Computed values

Compound	Symmetry	Case	Method	Remark	Result	measured
triclinic Na23AgSi12O36	P1	(2-10) face	r²SCAN	may be polar	surface energy per unit area 0.61 J/m^2	-
tetragonal HfTa3SiB3O16	P-4m2	-	r²SCAN	-	magnetization M 0.00 μB per atom	-
rhombohedral Zr2Co3Sn2	R3m	-	r²SCAN	-	shear modulus G 75 GPa; Young's modulus 189 GPa	-
triclinic Zn7Sn(SH)8Cl8	P1	-	r²SCAN	-	theoretical density 2.77 g/cm3; ΔE vs. competing phases 20 meV/atom; energy of cohesion 2.86 eV/atom	-
orthorhombic Ac2Co	Pnma	-	r²SCAN	-	bulk modulus 31 GPa	-
β-MoO3	P21/c	-	HSE06	-	enthalpy of formation -1.87 eV/atom	MoO3 (orthorhombic, Pnma): formation enthalpy = -745 kJ/mol (298 K)
cubic K3BiO3	I-43m	-	HSE06	-	calculated smallest direct band-gap energy Eg,dir 4.11 eV; calculated band gap with SOC 3.94 eV; theoretical density 4.01 g/cm3; ΔE vs. competing phases -94 meV/atom	-
hexagonal RbTi2W3N6	P-6m2	-	r²SCAN	the magnetic order is undecided	magnetization M 0.09 μB per atom	-